Simulation summary

the reaction SiFN(CH3)2* → N(CH3)2* + SiF* on Si-terminated IrSi(011) (axes b < a < c) by rev-vdW-DF2 (remark: this method missed its lab check) -> intrinsic activation energy of the surface step, from the adsorbed reactant 0.80 eV
HfCp(NMe2)3 adsorbed on Ru(0001), with a full layer of H in fcc hollows, coverage 0.99 × 10¹⁴ cm⁻², molecular state by vdW-DF2 (remark: not checked against measurements; at best metastable, as a reacted form is lower in r2SCAN+rVV10) -> energy of adsorption, negative when adsorption is favorable -0.77 eV
an isolated pair of neutral Mn and Ta atoms, lowest electronic state found, relative to the separate atoms by scalar-relativistic LDA (remark: not checked against measurements) -> pair interaction energy at an interatomic distance of 0.3 Å 10026.1 eV, pair interaction energy at an interatomic distance of 0.35 Å 6656.8 eV, pair interaction energy at an interatomic distance of 0.4 Å 4505.4 eV, pair interaction energy at an interatomic distance of 0.45 Å 3124.6 eV, pair interaction energy at an interatomic distance of 0.5 Å 2226.6 eV, pair interaction energy at an interatomic distance of 0.6 Å 1195.7 eV
gaseous TaF4(OH), name: tetrafluoro(hydroxo)tantalum by ωB97X-D3(BJ) -> ZPE correction 0.603 eV, lowest harmonic wavenumber ν̃_min 89 cm-1, highest vibrational frequency in the harmonic approximation 3908 cm-1
Si₃N₄ (amorphous, 4.3 NH₂ + 4.3 NH per nm²), Mo atom (bonded to 4 N, and to N of the surface) of intact adsorbed Mo(NMe2)4, coverage = 0.86/nm2 by PBEsol ΔSCF on r2SCAN+rVV10 geometries (remark: not checked against measurements; one small patch, and a learned potential made the glass; the surface is metastable, as it has a lower form; partly dissociated, with a bond stretched by over 18%; a bond of the surface opens; less sure for a transition metal in a compound) -> core-level Mo 3d5/2 binding-energy shift (relative to Mo bonded to 4 N in gaseous Mo(NMe2)4) -0.01 eV
reactant complex for gas-phase oxidative addition of CH₃CH₂I to Pt(CH₃)₂ to give Pt(C₂H₅)(CH₃)₂I, spin multiplicity 1 by PBE0-D3(BJ)//ωB97X-D3(BJ) (remark: not checked against measurements) -> H(298 K) − ΣH(free reactants, 298 K) -72.1 kJ mol⁻¹
interstitial O₂ molecule in amorphous In-Ga-Zn oxide (In:Ga:Zn = 4:1:1), void-adjacent site whose q = 0 configuration is triplet O₂ bound end-on to In, O–In = 2.48 Å, distal O not metal-bound by HSE06 (relaxed in HSE06) (remark: a learned potential made the glass; not checked against measurements, and a related check on crystals missed; one site in one model; includes a lasting rearrangement of the glass) -> effective Hubbard correlation energy U of the defect 0.33 eV
the reaction SiH2N(C(CH3)(NCH3))(CH3)* → SiHN(C(CH3)(NCH3))(CH3)* + H* on Ru/Si-terminated CsCl-type RuSi(110) by rev-vdW-DF2 -> silicon-hydrogen distance in the activated complex (bond being broken) 3.58 Å, absolute value of the transition-state imaginary frequency, frozen slab 473 cm-1, q_ads(TS), net Bader charge -0.13 e, ZPE(TS) − ZPE(reactant state) -0.09 eV
freestanding (011)-oriented HfO₂ thin film 12 cation layers thick, cut from the ferroelectric orthorhombic Pca2_1 phase, polar axis: c, cell area: 37 Å², adsorbed H₂O: 3 per face, H⁺ moved from positive to negative face: 1 by one-shot HSE06 on r2SCAN+rVV10 orbitals and geometries (remark: not checked against measurements; some molecules are loosely bound and turn easily; sensitive to the arrangement of H) -> ionization energy shift with respect to the bare film (referenced to the bulk band edge, average of both faces) -0.13 eV
InGaZnO₄ (amorphous, quench rate = 270 K/ps), O atom (bonded to 2 In and 1 Zn at 1.93 to 2.05 Å), undefected host, quenched structure no. 8 by HSE06 on r2SCAN geometries (remark: such values missed their lab check; a learned potential made the glass) -> ¹⁷O C_Q 4.58 MHz
H_i near the a-Al₂O₃/a-InGaZnO₄ interface, depth of 4.7 Å in amorphous InGaZnO₄ from interface 1, 1 O neighbor(s) in charge state +1, 1 In and 1 Zn neighbor(s) in charge state -1, E_F = E_VBM of a-InGaZnO₄, referenced to molecular H₂ by HSE06 (remark: one site in one model; its depth differs with its charge; not checked against measurements) -> E^f (q = -1) 3.46 eV
HfO₂ film on the Ga-terminated GaAs(001) substrate, O atom (bonded to 3 Hf at 2.02 to 2.52 Å; 1.5 Å into the amorphous HfO2 from the interface) in a stack by r2SCAN ΔSCF on HSE06 geometries (remark: atoms' shifts narrowly missed their lab check; one small model of the interface) -> O 1s chemical shift from the average binding energy in the bulk-like region of the amorphous HfO₂ -0.26 eV
splitting of surface-bound SiI₂ into adsorbed SiI and one iodine adatom on the silicon-terminated (111) face of C54-structure TiSi₂ precovered with 17.6 extra silicon atoms per square nanometer, lateral cell area: 1.36 nm² by harmonic transition-state theory on optB88-vdW//rev-vdW-DF2 (remark: the same calculation in rev-vdW-DF2 missed its lab check on clean surfaces' barriers; the layer has a lower arrangement that the search missed; the surface itself rearranges; the layer rearranges into a lower form than its reference; the search may have missed a lower arrangement of the layer) -> log10 of the reaction probability per incident gas molecule at 300 °C 0.0
gas-phase dissociation Zr(NHMe)(OMe)3⁺ → Zr(OMe)3⁺ + NHMe by ωB97M-V//ωB97X-D3(BJ) (remark: not checked against measurements) -> E_diss at 0 K 2.22 eV
amorphous In-Ga-Zn oxide (In:Ga:Zn = 1:3:2), O atom (bonded to 1 In and 2 Ga; 2.98 Å from the defect) at interstitial H (charge +1; as a hydroxyl; nearest metals Zn at 2.5 Å, In at 2.5 Å, Ga at 2.5 Å, Zn at 2.6 Å and In at 2.7 Å) by LAK on r2SCAN geometries (remark: such values missed their lab check; a learned potential made the glass) -> ¹⁷O C_Q 5.02 MHz
(101) surface of α-cristobalite SiO₂ with a single-silanol density of 4.9 nm⁻², Hf atom (in C2H8HfInO3; bonded to 3 O, and to 2 O of the surface) of the adsorbed product of the step Hf-O-H* + InMe3 → Hf-O-InMe2* + CH4 (earlier: HfCl4 binds at O-H and loses Cl as HCl, then H2O replaces the grafted group's Cl with OH, releasing HCl (three times)), coverage = 0.61/nm2 by r2SCAN on r2SCAN+rVV10 geometries (remark: the product may have lower forms) -> ground-state QTAIM charge of Hf 2.60 e, Bader charge of Hf with the core hole (hole charge included) 2.75 e, core-hole-induced increase in the adsorbate's Bader electron count (overestimates CT) 0.31
hydrogenated amorphous SiCN with 39 atomic percent hydrogen (simulated as Si₃₆N₂₂C₂₈H₅₄), reaction Si-H + HBr → Si-Br + H2 of one molecule with one Si-H bond, one typical bond, r(Si–H) = 1.5 Å, CN(attacked Si) = 1 H + 1 N + 2 C, CN(leaving H) = 1 Si by PBE0-D3(BJ) on r2SCAN+rVV10 geometries (remark: the glass is a bond-switching model) -> calculated gamma-point energy gap of the simulation cell before exposure to the molecule 5.49 eV, calculated E_g (supercell, Γ, pre-reaction complex) 5.53 eV, calculated zone-centre energy gap of the cell at the reaction's saddle point 3.69 eV, calculated zone-centre energy gap of the cell at the product geometry 5.52 eV
aqueous reaction Si(NH₂)₂(OH)-OSiH₃ + H2O (Si-O bond cleavage, silicon oxynitride cluster model), 3 additional explicit water molecules, pure water, associative pathway, not the lowest one found by r2SCAN-D4/SMD//B3LYP-D4 (remark: this method missed its lab check) -> ΔG‡ at 25 °C (maximum rise in G from the reactants or any prior minimum) 67.6 kJ mol⁻¹
isolated neutral Ca–Sr atom pair, head-on impact, CM-frame energies, lowest electronic state obtained by scalar-relativistic r2SCAN (remark: not checked against measurements) -> classical turning point at 1000 eV 0.555 Å, classical turning point at 3000 eV 0.3816 Å
gaseous EtCHO, name: propanal by ωB97X-D3(BJ) -> ZPE correction 2.315 eV
Si(001)-(2×1) with all other surface sites capped by Br, reaction SiH3CH3(g) → SiH2CH3* + H* (dissociative adsorption) at the two atoms of one dimer (bare Si and bare Si), lateral cell area of 2.36 nm² by HSE06-D3(BJ)//r2SCAN+rVV10 with a ωB97M-V cluster correction (remark: not checked against measurements) -> E_ads before reaction (negative = bound) -0.85 eV, E(product) − E(separated reactants) -2.51 eV
amorphous HfO2 between Pt(111) electrodes, O atom (bonded to 4 Hf at 2.12 to 2.25 Å; 5.2 Å into the amorphous HfO2 from the electrode's outer plane) in a stack by r2SCAN ΔSCF (remark: atoms' shifts narrowly missed their lab check; one small model of the interface; the stack has a lower, rebuilt form; the shift's zero is unsure by a few tenths of an eV) -> O 1s binding energy shift relative to the average in amorphous HfO₂ at 3 to 5.5 Å from the metal -0.29 eV
polar orthorhombic (Pca21) ZrO2 with Be on 3.12% of the cation sites and compensating vacancies on 1.56% of the O sites, (111) film at -2% biaxial strain, one quasi-random Zr31BeO63 cell, single domain, axis 1 the long one and 3 along the polarization as counted from fluorite by LDA (remark: not checked against measurements) -> effective piezoelectric coefficient d33,f of a clamped film along the film normal -3.21 pm/V
isolated neutral Cl–Pd atom pair, lowest-energy state found, with respect to the isolated atoms by scalar-relativistic PBE0 (remark: not checked against measurements) -> pair interaction energy at an interatomic distance of 0.25 Å 8333.7 eV, pair interaction energy at an interatomic distance of 0.3 Å 5539.4 eV, pair interaction energy at an interatomic distance of 0.35 Å 3834.3 eV, pair interaction energy at an interatomic distance of 0.4 Å 2670.3 eV, pair interaction energy at an interatomic distance of 0.45 Å 1914.3 eV, pair interaction energy at an interatomic distance of 0.5 Å 1410.3 eV
amorphous Ga-Zn-O with Ga:Zn = 5:1, Ga atom (neighbours O at 1.84, 1.85, 1.90 and 2.28 Å; nearest metal Ga at 2.96 Å; 2.5 Å from the defect) with the most spin in its sphere at an O vacancy (charge +1; the missing O was bonded to 2 Ga and 1 Zn; nearest metals Ga at 1.7 Å, Ga at 2.5 Å, Zn at 2.8 Å, Ga at 3.4 Å and Ga at 3.6 Å) by r²SCAN (remark: a learned potential made the glass; it may ionize in a larger cell; this form is never the stable one in HSE06) -> integrated s spin density within the atom's PAW sphere 0.081 electrons, atomic p spin population (PAW sphere) 0.059 electrons, d-orbital spin population in the atom's PAW sphere 0.006 electrons
reaction in which water breaks the Si-H bond of aqueous SiH₂F-H, associative mechanism, in pure water, 3 extra water molecules treated explicitly by r2SCAN-D4/SMD//B3LYP-D4 (remark: this method missed its lab check; in ωB97M-V/SMD it lies below a neighboring minimum, so is no barrier from that side) -> TS2 free energy vs. free reactants (2 H transfers, 25 °C) 45.6 kJ mol⁻¹
ZrCo2Si2 in I4/mmm, (111) top surface, current along [1-10], single crystal with fully diffuse surfaces by r2SCAN + a Boltzmann size-effect model (remark: not checked against measurements; its bulk resistivity comes from a calculation that missed its lab check) -> resistivity of a 5 nm wide square wire at 295 K 51.0 uOhm cm, resistivity of a 10 nm wide square wire at 295 K 34.5 uOhm cm, resistivity of a 20 nm wide square wire at 295 K 25.7 uOhm cm
Ru at the Σ5 (210)[001] symmetric tilt grain boundary in fcc Cu, substituting for Cu, 7.0 solute atoms per nm² by PBEsol + Landauer transport (remark: the same calculation in r2SCAN missed its lab check on pure metals' clean boundaries; what a magnetic solute adds depends strongly on the functional; the functionals differ on the solute's moment; may not be converged) -> spin-up specific resistance 1.17 fΩ m², specific resistance, ↓ spin channel only 1.58 fΩ m²
clean tetragonal SrTiO₃(001) with TiO₂ as the outermost layer, etch step *Ti + *OH + HCl(g) → *Ti-Cl + H2O(g) (HCl turning OH into H2O, with its Cl going to Ti; once the site has reacted with 1 HCl), A = 1.21 nm² per surface cell by rev-vdW-DF2//r2SCAN+rVV10 (remark: not checked against measurements; a better way to the gas may need less) -> ΔE_des of the gaseous product 1.08 eV
elementary step Al(N(CH₃)₂)2* + RhCl(PF₃)₂* → Al(N(CH₃)₂)2Cl* + Rh(PF₃)₂* on RhAl(110) with mixed Al/Rh termination by r2SCAN+rVV10//rev-vdW-DF2 (remark: this method puts whole depositions too far uphill) -> reaction energy at infinite separation of the adsorbed species -1.04 eV
clean (110) surface of tungsten, full inhibitor layer of butylphosphonic acid (bound by BuPO3H2 → PC4H10O3* + ½ H2), 1.48 nm² supercell, coverage of 5.4 molecules/nm² by r2SCAN+rVV10 (remark: its electronic state is in doubt) -> diameter of the largest gap after removing the most weakly bound molecule 0.1 Å
a-In–Ga–Zn–O with cation ratio In:Ga:Zn = 2:3:1, Ga atom (bonded to 5 O; 2.35 Å from the defect) at interstitial H (charge -1; as a hydroxyl; nearest metals Ga at 2.3 Å, Ga at 2.4 Å, Ga at 2.5 Å, In at 2.5 Å and In at 2.8 Å) by LAK on r2SCAN geometries (remark: such values missed their lab check; a learned potential made the glass; it may ionize in a larger cell; metals trap two of the electrons, and in HSE06 such forms are almost never as stable as charge +1; the sign means little, as η is near 1) -> ⁷¹Ga quadrupolar coupling constant C_Q 9.1 MHz